Calculated properties

Zr5C4N in #166, H_i center
functional: DFT (r2SCAN)
total magnetic moment of the cell with one extra H atom relative to the pristine cell: 0.00 Bohr magnetons

W4CoB4 in C2/m, interstitial H
functional: DFT (r2SCAN)
total magnetic moment of the cell with one extra H atom relative to the pristine cell: 0.00 Bohr magnetons

VAlB4 in Immm, interstitial H
functional: DFT (r2SCAN)
total magnetic moment of the cell with one extra H atom relative to the pristine cell: 0.22 Bohr magnetons

TbNiB in #129, H_i center
functional: DFT (r2SCAN)
remark: 4f moments left out
total magnetic moment of the cell with one extra H atom relative to the pristine cell: -0.13 Bohr magnetons

Zr6Ni16Ge7 in Fm-3m, interstitial H
functional: DFT (r2SCAN)
total magnetic moment of the cell with one extra H atom relative to the pristine cell: 0.00 Bohr magnetons

CaPb2Sb2 in #166, H_i center
functional: DFT (r2SCAN)
total magnetic moment of the cell with one extra H atom relative to the pristine cell: 0.00 Bohr magnetons

PdBe4Zn in #51, H_i center
functional: DFT (r2SCAN)
total magnetic moment of the cell with one extra H atom relative to the pristine cell: 0.00 Bohr magnetons

YAP (yttrium orthoaluminate), H_i center
functional: SCAN
total magnetic moment of the cell with one extra H atom relative to the pristine cell: 1 Bohr magnetons